According to r2SCAN+rVV10, KBi₂Cl₇ (Cmmm, #65) has a mean atomic volume of 31.4 Å³ per atom.
According to r2SCAN, Ni2Si (P-62m) has a formation enthalpy of -0.53 eV/atom. Experimentally, Ni2Si (orthorhombic, Pnma) has a formation enthalpy of -34.1 kcal/mol (298 K).
At the r2SCAN+U level, RbKMn₂F₆ (Fm-3m, #225) shows a mass per unit volume of 3.87 g/cc.
According to r2SCAN+U, Cs2Fe4O9 (P-3m1) has a mean atomic volume of 17.1 Å³ per atom.
At the r2SCANh level, AlSi4C4N (R3m) shows a formation enthalpy of -0.56 eV/atom.
According to an optimally tuned hybrid (PBE-based), calcium thioaluminate (I-4, #82) has a theoretical difference between the minimum direct gap and the fundamental gap with the optimally tuned hybrid functional of 0.00 eV, a SR exact-exchange weight from optimal tuning of 36.4 % and a spatial spread of the Wannier orbital on which the hybrid functional is tuned of 1.96 Å².
According to r2SCAN+U, Cu₃Fe₅O₁₂ (Im-3, #204) (remark: the magnetic order is undecided) has a magnetization M of 0.21 Bohr magnetons per atom.
At the r2SCAN level, fluoroperovskite cesium calcium fluoride shows a r2SCAN high-frequency relative permittivity of 2.29.
At the r2SCAN+rVV10 level, RaCd₂As₂ (P-3m1, #164) shows an energy liberated on incorporation of O₂ of 5.81 eV per molecule and an O₂ uptake by weight in the first reaction step of 7.1 %.
At the r2SCAN level, rhombohedral calcium uranate shows a mass per unit volume of 7.44 g/cc, an energy relative to competing phases of -122 meV atom⁻¹ and a cohesive energy (E_coh) of 6.63 eV/atom. Experiment gives CaUO4 (R-3m) a density of 7.45 g/cm³.
According to r2SCAN+rVV10, K2NbVCl6 (P-3m1) has a magnetization M of 0.00 Bohr magnetons per atom.
According to PBEsol, LuNiPb (P-62m, #189) has a mean atomic volume of 19.4 Å³ per atom.